First-principles data

Na6OTe2 [P-3m1], (10-10) surface, 17.6 Å film
functional: DFT-HSE06
mean distance to the closest neighbouring atom: 2.485 Å
separation of the film's two opposite outermost atomic planes: 15.70 Å
shortest interatomic distance d_min: 2.221 Å

cubic Ni2ZrSc [Fm-3m, #225], (110) slab, 8.9 Å thick film
functional: DFT-r2SCAN
mean distance to the closest neighbouring atom: 2.563 Å
separation of the film's two opposite outermost atomic planes: 7.144 Å
shortest interatomic distance d_min: 2.543 Å